Formula; Space group; Case; Functional; Remark; Result
HfMn2Pt9; P4/mmm; neutral Pt vacancy (site 4 of 4), 24-atom cell; HSE06; -; "density of states within about 0.4 eV of the Fermi level 0.458 states/eV per atom; spin polarisation near the Fermi level 7.46 %; net spin moment of the cell 20.88 μB; largest spin moment on one atom 4.402 μB"
Sc₂Rh₄ZnSn; R3̄m; Li substituting for Zn, on 1 of 4 sublattice sites; PBEsol+DMFT; -; "largest lasting moment of a d shell in the paramagnet 0.000 μB; largest instantaneous moment of a d shell 1.147 μB"
TaPt₈; I4/mmm; (110) slab, film thickness 5.9 Å; PET-MAD-S 1.6 (machine-learned potential); -; surface energy 1.86 J/m2
hexagonal WSi₂; P6₂22; Li substituting for W, on 1 of 9 sublattice sites; PBEsol; -; substitution energy 1.32 eV
MgCdSe₂; P3m1; As substituting for Se (site 5 of 6), on 1 of 24 sublattice sites; PBEsol; doubtful: the moment doesn't fit the electron count, so bands are partly filled on this k-mesh; "net spin moment of the cell 0.787 μB; largest spin moment on one atom 0.335 μB"
LaBi₂Sb₂; Cmcm; (001) slab, film thickness 9.5 Å; LDA; doubtful: it includes the strain energy of another functional's geometry; surface energy 0.53 J/m2
MgAl₂B₆; -; thin film exposing the (101̄0) face, t_film ≈ 14 Å, surface ∥ parent {11-20}_hex, In replacing the outermost Al; HSE06; doubtful; work function 4.12 eV
Zr₂BTe; P6₃/mmc; neutral vacancy on the Zr sublattice, periodic cell with 32 atoms; HSE06; -; density of states within about 0.4 eV of the Fermi level 0.379 states/eV per atom